According to PBE+SOC, a sheet of MoSe2 has an ionisation energy of 5.2 eV.
At the LDA level, a 2D sheet of ordered W0.5Mo0.5S2 (-1.5% uniaxial strain in its plane, at right angles to a shortest lattice vector) shows an ionisation energy of 6.1 eV.
According to PBEsol, a 2D sheet of ordered Sn0.5Ge0.5Sc2Se2Te2 (remark: doubtful) has an ionisation energy of 4.9 eV.
According to WC, a 2D sheet of PtSe2 has an ionisation energy of 5.8 eV.
According to HSE06, a sheet of CuGaBr4 (+2% biaxial strain in its plane) has an ionisation energy of 6.2 eV.
According to PBEsol, a 2D sheet of Bi2Se3 has an ionisation energy of 5.6 eV.
At the PBE+SOC level, a sheet of WSSe (remark: doubtful) shows an ionisation energy of 5.5 eV.
At the revPBE level, a sheet of Bi2SeTe2 shows an ionisation energy of 5.4 eV.
At the HSE06@PBE level, a sheet of PbS (on the lattice of PbSe) shows an ionisation energy of 5.1 eV.
According to PBE, a sheet of SrBi2O4 (-0.75% biaxial strain in its plane) has an ionisation energy of 4.7 eV.
According to TPSS, a 2D sheet of PbBi2Te4 has an ionisation energy of 5.5 eV.
According to PBEsol, a 2D sheet of ordered ZrSnTe0.5S1.5Se2 (remark: doubtful) has an ionisation energy of 5.9 eV.
At the LDA level, a sheet of MgCdCl4 (+4% uniaxial strain in its plane, at right angles to a shortest lattice vector) shows an ionisation energy of 8.2 eV.
At the LDA level, a 2D sheet of MgSnS2 (remark: doubtful) shows an ionisation energy of 6.2 eV.
According to HSE06@PBE, a sheet of SnSe (-2% biaxial strain in its plane) has an ionisation energy of 4.1 eV.
At the PBE level, a 2D sheet of ordered Hf0.8Zr0.2S2 (+3% uniaxial strain in its plane, at right angles to a shortest lattice vector) shows an ionisation energy of 6.4 eV.
According to rVV10, a sheet of TeMoO6 (remark: doubtful) has an ionisation energy of 8.1 eV.
At the PBEsol level, a 2D sheet of ordered Zr0.25Hf0.75S2 shows an ionisation energy of 6.4 eV.
At the LDA level, a 2D sheet of ordered W0.5Mo0.5O3 (+0.75% biaxial strain in its plane) (remark: doubtful) shows an ionisation energy of 8.4 eV.
At the HSE06 level, a sheet of HfSnS2Se2 shows an ionisation energy of 6.4 eV.
According to HSE06@PBE, a 2D sheet of ordered Hf0.5Zr0.5SSe (+2% biaxial strain in its plane) has an ionisation energy of 6.5 eV.
At the WC level, a 2D sheet of SnO shows an ionisation energy of 5.5 eV.
According to HSE06, a 2D sheet of Sn2ZrS6 has an ionisation energy of 7.5 eV.
At the r2SCAN level, a 2D sheet of Ga6TeSe2S3 (+1.6% uniaxial strain along a shortest lattice vector) (remark: doubtful) shows an ionisation energy of 6.2 eV.
According to PBEsol, a 2D sheet of WS2 has an ionisation energy of 5.7 eV.
According to HSE06, a 2D sheet of ZnGe2O3 has an ionisation energy of 5.4 eV.
At the PBE level, a 2D sheet of TiSSe (on the lattice of HfSSe) shows an ionisation energy of 5.7 eV.
At the vdW-DF level, a sheet of GeBi2Te4 (on the lattice of MnBi2Te4) shows an ionisation energy of 5.1 eV.
At the PBE level, a sheet of TlGaS2 (remark: doubtful) shows an ionisation energy of 5.6 eV.
At the r2SCAN level, a 2D sheet of BiSbSe3 (remark: doubtful) shows an ionisation energy of 6.0 eV.
At the PBE level, a 2D sheet of ordered WSe1.5Te0.5 (remark: doubtful) shows an ionisation energy of 4.8 eV.
According to HSE06@PBE, a 2D sheet of W2MoTe2SSe3 (+1.5% biaxial strain in its plane) (remark: doubtful) has an ionisation energy of 5.1 eV.